α-cristobalite SiO2(101) surface with 4.9 single silanol groups per nm², O atom (in C4H12NOSi; bonded to H and Si; accepting an H bond from O, donating an H bond to O) of the adsorbed product of the step O-SiH2(NEt2)* + N2O → O-SiH(NEt2)(OH)* + N2 (earlier: SiH2(NEt2)2 binds at O-H and loses NEt2 as HNEt2), coverage 0.61 per nm² by HSE06 ΔSCF on r2SCAN+rVV10 geometries (remark: its lab check passed, but had no case like this; the product may have lower forms) => O 1s XPS binding energy referred to the vacuum level of the surface before adsorption and calibrated to a single measured peak 538.20 eV, binding energy offset of the oxygen 1s photoemission peak from the substrate's own peak 0.25 eV